DFT results

Within r2SCANh, Rb2Na2Cu2SbP (Pm) (remark: doubtful: it includes the strain energy of another functional's geometry) is found to have a ΔE$_{mix}$ vs. P21/m RbNaCuP and P21/m RbNaCuSb of 2.247 meV per atom.